We ran r2SCAN on Ba8PdSn2 [C2/m] and found that its magnetisation is 0.020 T and its spin polarisation at Fermi level is 10 %.